Relaxed structures from a DFT study of S on P's site at the In core of the 30° Shockley partial in InP (F-43m)

They can include metastable forms and reference structures, such as a clean host or a free molecule. Learned potentials proposed many of the starting structures, and made any amorphous part.

The defect in the dipole's cell (In288P287S, charge +2, net moment 1 μB), relaxed in r2SCAN:
576
Lattice="22.3452 -20.4671 0.9988 21.172 20.4671 -0.9253 0 0 16.707" pbc="T T T"
P 13.006 9.786 -0.404
In 27.535 7.23 -0.251
P 27.511 9.78 -0.257
In 15.434 10.624 -0.276
In 29.903 10.649 -0.342
P 15.467 13.189 -0.254
P 17.894 6.388 -0.226
P 25.139 6.374 -0.193
In 20.311 7.226 -0.19
P 20.284 9.781 -0.207
In 22.695 10.628 -0.202
P 22.699 13.184 -0.164
In 17.893 14.034 -0.175
In 25.104 14.036 -0.199
In 25.208 3.822 -0.132
P 17.967 16.596 -0.083
P 25.13 16.59 -0.116
In 20.393 17.465 -0.06
In 15.859 0.442 0.036
In 22.939 0.413 0.03
P 13.522 -0.479 0.141
In 20.703 -2.984 0.174
In 27.998 -2.993 0.243
In 13.549 -3.033 0.293
P 30.528 -7.233 0.396
P 32.972 -3.748 0.379
In 11.176 -6.562 0.483
In 32.947 -6.341 0.488
P 11.227 -4.049 0.494
P 8.738 -7.281 0.619
In 6.346 -3.007 0.738
In 35.416 -2.978 0.841
P 6.392 -0.444 0.872
In 4.059 0.467 0.993
P 42.96 -0.442 1.097
In 40.573 0.424 1.162
P 4.405 3.002 1.243
P 35.661 -0.428 1.271
In 6.859 3.83 1.305
P 6.92 6.387 1.421
In 35.969 3.928 1.516
P 9.975 -0.637 1.631
P 35.98 6.461 1.557
In 9.359 7.199 1.619
P 11.892 2.921 1.719
P 33.561 3.138 1.706
In 31.136 7.299 1.708
P 31.133 9.837 1.727
In 11.794 10.659 1.666
In 14.302 3.824 1.846
P 14.244 6.381 1.765
P 28.759 6.394 1.828
P 16.653 9.785 1.824
In 26.306 10.631 1.84
In 28.802 3.843 1.892
P 21.523 6.376 1.906
In 16.668 7.226 1.853
In 23.929 7.226 1.896
P 23.902 9.78 1.883
In 19.073 10.628 1.881
P 19.093 13.188 1.917
P 26.305 13.184 1.875
In 21.508 14.041 1.934
P 19.183 2.975 1.956
P 26.421 2.967 1.959
In 21.593 3.822 1.972
P 21.567 16.599 2.026
In 23.979 17.467 1.999
P 31.305 -0.459 2.064
P 24.177 -0.444 2.116
In 12.244 0.41 2.144
In 19.347 0.427 2.137
In 26.569 0.415 2.084
In 21.939 -16.617 2.242
P 16.947 -0.426 2.187
In 33.547 0.654 2.151
P 19.524 -17.483 2.285
P 22.005 -14.06 2.331
In 24.425 -13.21 2.339
In 21.999 -6.391 2.341
P 21.931 -3.836 2.266
In 17.103 -2.978 2.3
In 24.342 -2.996 2.276
In 17.22 -13.174 2.394
P 24.445 -10.651 2.372
P 17.206 -10.628 2.424
In 19.618 -9.785 2.374
In 26.867 -9.811 2.419
P 19.586 -7.233 2.358
P 26.858 -7.249 2.389
In 14.754 -6.398 2.446
P 14.709 -3.845 2.408
P 29.237 -3.841 2.367
In 31.662 -2.994 2.421
In 29.279 -6.406 2.465
In 9.962 -3.101 2.476
P 31.726 -10.69 2.564
In 12.376 -9.808 2.565
P 12.358 -7.263 2.607
P 34.163 -7.228 2.603
In 7.532 -6.434 2.716
In 36.6 -6.42 2.826
P 7.56 -3.885 2.776
In 7.823 0.429 2.803
P 36.662 -3.853 2.913
In 39.111 -3.022 3.011
P 2.972 -0.441 3.1
P 39.369 -0.466 3.233
In 0.586 0.434 3.159
In 37.007 0.405 3.327
P 8.133 2.928 3.378
P 37.116 2.975 3.56
In 10.592 3.722 3.747
P 10.583 6.306 3.73
In 34.778 7.288 3.663
In 32.339 4.001 3.8
P 32.349 6.519 3.791
In 13 7.207 3.836
P 13.005 9.782 3.775
In 29.922 10.663 3.83
In 27.546 7.245 3.921
P 27.524 9.795 3.918
In 15.43 10.629 3.903
P 15.456 13.196 3.928
P 15.527 2.97 3.972
P 30.015 2.981 3.97
In 17.953 3.817 4.03
In 25.209 3.826 4.043
P 17.887 6.374 3.954
P 25.15 6.38 3.981
In 20.305 7.221 3.99
P 20.286 9.779 3.97
In 22.699 10.632 3.976
P 22.716 13.191 4.012
In 17.883 14.034 4.007
In 25.124 14.051 3.978
In 30.089 0.417 4.144
P 22.814 2.969 4.067
P 17.945 16.594 4.107
P 25.191 16.612 4.059
In 20.369 17.459 4.122
P 27.727 -0.46 4.21
P 20.583 -0.438 4.211
In 15.661 0.426 4.238
In 22.974 0.418 4.195
P 23.126 -17.475 4.33
In 25.551 -16.614 4.338
In 20.721 -2.989 4.349
In 18.345 -16.613 4.39
P 25.627 -14.057 4.432
In 20.808 -13.201 4.427
P 23.209 -7.242 4.437
In 18.381 -6.39 4.449
P 18.319 -3.838 4.381
P 25.565 -3.849 4.384
In 27.981 -3.007 4.43
P 13.222 -0.434 4.369
P 18.395 -14.056 4.469
In 28.053 -13.215 4.501
P 28.088 -10.652 4.519
P 20.815 -10.644 4.461
In 16.007 -9.789 4.524
In 23.232 -9.799 4.457
P 15.977 -7.242 4.517
In 25.628 -6.407 4.466
In 13.476 -2.984 4.475
P 13.604 -10.645 4.619
In 30.516 -9.81 4.633
P 30.528 -7.233 4.574
P 32.984 -3.758 4.561
In 11.114 -6.353 4.669
In 32.95 -6.35 4.667
P 11.058 -3.765 4.688
P 8.734 -7.256 4.794
In 6.435 -3 4.907
In 35.444 -3.008 5.003
P 6.736 -0.441 4.997
In 4.292 0.426 5.135
P 42.878 -0.447 5.288
In 33.548 0.662 5.322
P 35.787 -0.469 5.412
In 40.496 0.429 5.365
P 4.441 2.981 5.41
In 6.882 3.814 5.463
P 6.931 6.376 5.585
In 35.972 3.916 5.66
P 35.98 6.454 5.733
P 33.566 3.131 5.842
In 9.363 7.199 5.788
In 11.795 10.66 5.844
P 11.841 2.886 5.926
P 14.229 6.358 5.948
In 31.131 7.308 5.899
P 31.13 9.844 5.91
In 14.273 3.794 6.035
In 28.791 3.848 6.045
P 28.754 6.399 6.004
In 16.656 7.214 6.029
P 16.649 9.776 5.998
In 26.308 10.622 6.018
P 19.193 2.975 6.131
P 26.412 2.968 6.137
In 21.602 3.821 6.15
P 21.528 6.375 6.082
In 23.935 7.222 6.071
P 23.903 9.775 6.06
In 19.07 10.623 6.055
P 19.095 13.183 6.089
P 26.3 13.174 6.058
In 21.51 14.041 6.105
P 31.427 -0.412 6.202
P 21.574 16.6 6.19
In 23.985 17.476 6.156
P 16.97 -0.435 6.284
P 24.147 -0.449 6.309
In 19.363 0.426 6.273
In 26.53 0.415 6.285
In 21.931 -16.613 6.426
P 19.517 -17.481 6.47
P 22.002 -14.057 6.51
In 24.419 -13.2 6.518
P 24.446 -10.643 6.548
P 19.582 -7.234 6.543
In 21.995 -6.394 6.523
P 14.711 -3.853 6.534
P 21.925 -3.84 6.452
P 29.253 -3.826 6.541
In 17.103 -2.986 6.456
In 24.335 -2.999 6.458
In 17.217 -13.176 6.569
P 17.205 -10.629 6.608
In 19.617 -9.787 6.555
In 26.869 -9.804 6.599
P 26.864 -7.241 6.566
In 14.76 -6.405 6.604
In 29.287 -6.395 6.643
In 31.676 -2.955 6.589
In 12.104 0.403 6.565
P 31.727 -10.692 6.739
In 12.375 -9.812 6.699
P 12.361 -7.269 6.696
P 34.162 -7.229 6.784
In 7.527 -6.452 6.906
In 9.927 -3.1 6.917
In 36.593 -6.408 7.012
P 7.529 -3.906 6.997
P 36.641 -3.839 7.116
In 39.087 -3.003 7.197
P 3.001 -0.429 7.188
In 7.681 0.446 7.23
In 0.608 0.435 7.274
P 39.274 -0.442 7.436
In 36.89 0.463 7.573
P 8.089 2.964 7.58
P 9.932 -0.628 7.742
P 37.096 3.012 7.744
In 34.765 7.3 7.83
In 10.56 3.742 7.943
In 32.339 3.924 7.947
P 10.574 6.321 7.909
P 32.357 6.466 7.957
In 12.996 7.212 8.014
P 13.006 9.786 7.952
In 29.908 10.642 8.014
P 15.556 2.975 8.145
P 29.993 3 8.135
P 17.895 6.387 8.128
In 27.544 7.225 8.105
P 20.285 9.781 8.147
P 27.515 9.776 8.1
In 15.433 10.629 8.078
P 15.464 13.196 8.101
In 30.152 0.457 8.249
In 17.969 3.836 8.201
In 25.215 3.82 8.229
P 25.144 6.373 8.163
In 20.312 7.226 8.164
In 22.697 10.627 8.152
P 22.7 13.183 8.19
In 17.891 14.038 8.178
In 25.105 14.035 8.155
P 25.13 16.589 8.238
P 22.815 2.965 8.252
P 17.963 16.599 8.268
In 20.389 17.467 8.292
P 20.537 -0.433 8.398
P 27.777 -0.445 8.356
In 15.861 0.443 8.391
In 22.939 0.413 8.386
P 23.135 -17.477 8.5
In 25.562 -16.616 8.499
In 20.703 -2.984 8.527
P 13.523 -0.479 8.495
In 18.337 -16.61 8.57
P 18.395 -14.055 8.646
P 25.63 -14.06 8.599
In 20.807 -13.201 8.606
P 20.819 -10.645 8.638
In 23.234 -9.799 8.636
P 23.215 -7.242 8.614
In 18.366 -6.385 8.628
In 25.632 -6.402 8.642
P 18.296 -3.83 8.561
P 25.573 -3.843 8.559
In 13.55 -3.033 8.647
In 27.989 -2.993 8.6
In 28.06 -13.227 8.669
P 28.09 -10.661 8.693
In 15.99 -9.784 8.7
P 15.957 -7.232 8.698
P 32.973 -3.756 8.735
P 13.577 -10.619 8.795
In 30.516 -9.814 8.808
P 30.526 -7.237 8.751
In 11.177 -6.563 8.837
In 32.946 -6.344 8.844
P 11.228 -4.05 8.848
P 8.74 -7.286 8.974
In 6.347 -3.008 9.091
In 35.411 -2.945 9.197
P 6.392 -0.445 9.226
In 4.059 0.467 9.346
P 42.942 -0.439 9.443
In 40.548 0.424 9.501
P 35.609 -0.399 9.615
P 4.406 3.001 9.598
In 6.859 3.831 9.659
In 35.944 3.917 9.848
P 6.921 6.387 9.776
P 35.978 6.454 9.898
P 9.975 -0.638 9.986
P 33.538 3.139 10.025
In 9.359 7.201 9.973
In 11.794 10.664 10.022
P 11.892 2.921 10.072
P 14.244 6.382 10.119
In 31.144 7.29 10.057
P 31.136 9.83 10.087
In 14.302 3.825 10.199
P 28.766 6.386 10.188
In 16.668 7.227 10.205
In 23.932 7.224 10.25
P 16.653 9.787 10.176
P 23.904 9.779 10.237
In 19.073 10.631 10.233
In 26.308 10.63 10.193
P 26.306 13.183 10.229
P 19.185 2.975 10.311
P 26.434 2.965 10.322
In 21.595 3.821 10.328
In 28.821 3.832 10.253
P 21.524 6.375 10.26
P 19.091 13.19 10.269
In 21.507 14.043 10.286
P 31.265 -0.462 10.355
In 26.571 0.411 10.44
P 21.565 16.602 10.377
In 23.977 17.468 10.351
P 16.95 -0.426 10.541
P 24.177 -0.444 10.473
In 12.245 0.41 10.498
In 19.35 0.426 10.494
P 19.519 -17.485 10.643
In 21.935 -16.619 10.599
P 21.929 -3.837 10.62
In 24.34 -2.996 10.63
In 33.499 0.675 10.615
P 22.003 -14.062 10.685
In 17.215 -13.177 10.742
In 24.423 -13.212 10.694
P 24.444 -10.654 10.726
In 19.617 -9.787 10.727
P 26.855 -7.252 10.743
P 19.585 -7.234 10.711
In 21.997 -6.392 10.695
P 29.23 -3.845 10.719
In 17.104 -2.978 10.654
P 17.205 -10.63 10.775
In 26.865 -9.813 10.773
In 14.754 -6.399 10.8
In 29.276 -6.407 10.819
P 14.71 -3.845 10.762
In 9.963 -3.101 10.83
In 31.647 -2.974 10.757
P 31.727 -10.689 10.919
In 12.377 -9.809 10.915
P 12.358 -7.264 10.961
P 34.163 -7.223 10.96
In 7.533 -6.435 11.069
P 7.56 -3.886 11.13
In 36.597 -6.405 11.179
In 7.824 0.429 11.156
P 36.657 -3.838 11.267
In 39.109 -3.017 11.363
P 2.965 -0.439 11.45
In 0.577 0.434 11.505
P 39.367 -0.464 11.581
In 36.985 0.361 11.684
P 8.134 2.928 11.731
P 37.086 2.951 11.899
In 34.785 7.29 11.997
In 10.592 3.723 12.1
In 32.328 4.01 12.08
P 10.584 6.307 12.083
P 13.005 9.784 12.129
P 32.359 6.518 12.162
In 13 7.209 12.19
In 29.922 10.662 12.183
P 15.527 2.97 12.325
P 30.041 2.954 12.341
P 17.887 6.374 12.306
P 25.151 6.378 12.336
In 20.305 7.222 12.341
In 27.547 7.244 12.271
P 20.285 9.78 12.322
P 27.524 9.795 12.273
In 15.43 10.632 12.254
In 22.698 10.634 12.327
P 15.456 13.198 12.277
In 25.123 14.052 12.33
P 22.818 2.968 12.424
In 17.952 3.817 12.382
In 25.214 3.824 12.398
P 22.714 13.193 12.364
In 17.883 14.036 12.36
P 25.189 16.613 12.411
In 30.12 0.37 12.49
P 17.945 16.596 12.459
In 20.368 17.46 12.474
P 27.737 -0.458 12.566
P 20.589 -0.437 12.568
In 15.661 0.426 12.592
In 22.982 0.418 12.555
P 23.125 -17.476 12.684
In 18.323 -16.621 12.741
In 25.55 -16.613 12.692
P 25.564 -3.85 12.738
P 18.32 -3.838 12.735
In 20.722 -2.989 12.704
P 13.222 -0.435 12.723
P 18.387 -14.063 12.82
P 25.627 -14.057 12.786
In 20.803 -13.205 12.78
P 20.812 -10.648 12.814
In 23.229 -9.801 12.811
P 23.208 -7.244 12.791
In 18.381 -6.39 12.803
In 25.627 -6.407 12.82
In 13.476 -2.984 12.829
In 27.979 -3.005 12.782
In 28.053 -13.213 12.855
P 28.09 -10.649 12.873
In 16.008 -9.789 12.875
P 15.977 -7.243 12.871
P 30.532 -7.227 12.926
P 32.987 -3.732 12.905
P 13.604 -10.645 12.972
In 30.518 -9.804 12.987
In 11.114 -6.354 13.023
In 32.951 -6.326 13.018
P 11.058 -3.766 13.041
P 8.734 -7.257 13.149
In 6.433 -2.999 13.259
P 6.733 -0.44 13.349
In 35.453 -2.982 13.367
In 33.583 0.611 13.42
In 4.288 0.427 13.486
P 42.879 -0.446 13.64
In 40.497 0.427 13.713
P 35.835 -0.461 13.825
P 4.442 2.981 13.762
In 6.883 3.814 13.816
P 6.932 6.377 13.938
In 36.037 3.93 14.007
P 35.966 6.455 14.085
In 9.364 7.201 14.141
S 33.567 3.149 14.214
In 11.794 10.665 14.196
P 11.841 2.886 14.28
P 14.23 6.358 14.3
In 31.122 7.31 14.253
P 16.649 9.776 14.349
P 31.13 9.844 14.266
In 14.273 3.793 14.388
In 28.799 3.847 14.39
P 21.525 6.376 14.434
P 28.752 6.397 14.359
In 16.656 7.214 14.381
In 23.932 7.224 14.422
P 23.901 9.777 14.412
In 19.07 10.623 14.408
In 26.305 10.625 14.369
P 19.095 13.183 14.442
P 26.298 13.177 14.41
P 19.19 2.975 14.483
P 26.421 2.966 14.493
In 21.599 3.822 14.5
In 21.509 14.041 14.458
P 21.574 16.601 14.542
In 23.984 17.476 14.509
P 16.97 -0.436 14.637
P 31.493 -0.361 14.573
In 19.363 0.426 14.626
In 26.553 0.413 14.646
P 24.164 -0.446 14.67
P 19.507 -17.481 14.819
In 21.925 -16.613 14.777
P 21.927 -3.839 14.807
In 17.103 -2.986 14.81
In 24.338 -2.998 14.812
P 22 -14.057 14.862
In 17.217 -13.182 14.921
In 24.418 -13.199 14.871
P 24.447 -10.641 14.902
In 19.615 -9.79 14.908
P 19.582 -7.237 14.896
P 26.87 -7.235 14.919
In 21.995 -6.395 14.876
P 14.711 -3.854 14.888
P 29.268 -3.812 14.891
In 31.687 -2.911 14.933
In 12.103 0.403 14.918
P 17.201 -10.634 14.961
In 26.871 -9.799 14.952
P 12.361 -7.271 15.05
In 14.76 -6.406 14.957
In 29.293 -6.383 14.994
P 31.728 -10.689 15.092
In 12.376 -9.814 15.052
P 34.161 -7.222 15.133
In 7.525 -6.449 15.257
P 7.528 -3.904 15.35
In 9.926 -3.1 15.27
In 36.596 -6.414 15.365
P 36.65 -3.848 15.468
P 3.002 -0.429 15.541
In 39.093 -3.004 15.554
In 0.609 0.435 15.627
In 7.679 0.446 15.582
P 39.315 -0.446 15.807
In 36.938 0.449 15.934
P 8.089 2.964 15.933
P 9.931 -0.628 16.095
P 37.084 3.004 16.104
In 34.778 7.306 16.197
In 10.56 3.742 16.296
P 10.574 6.321 16.262
P 32.366 6.475 16.308
In 32.315 3.953 16.382
In 12.996 7.211 16.366
P 15.555 2.975 16.498
P 29.994 2.992 16.486
In 30.196 0.448 16.616
P 22.81 2.966 16.601
In 17.967 3.836 16.554
P 27.811 -0.44 16.726
P 23.135 -17.476 16.848
In 25.562 -16.615 16.85
P 20.538 -0.433 16.751
In 18.337 -16.611 16.923
P 18.296 -3.831 16.914
P 25.581 -3.839 16.913
P 18.392 -14.056 17
P 25.631 -14.059 16.951
In 20.807 -13.201 16.959
In 28.061 -13.226 17.021
P 28.091 -10.659 17.046
P 20.819 -10.645 16.992
In 23.235 -9.797 16.989
P 23.218 -7.24 16.968
In 18.367 -6.385 16.981
In 25.636 -6.399 16.995
P 13.578 -10.617 17.149
In 15.992 -9.783 17.055
P 15.957 -7.232 17.052
In 30.517 -9.811 17.161
